DFT results

With r2SCAN meta-GGA, we obtain for La3IrPt2Ga3 [P-62m] a density of states at the Fermi energy including spin-orbit interaction of 0.54 per eV per atom.
With r2SCAN+rVV10, we obtain for tetragonal Bi4AuPt3Sr2 [P-4m2] a density of states at the Fermi energy including spin-orbit interaction of 0.38 per eV per atom.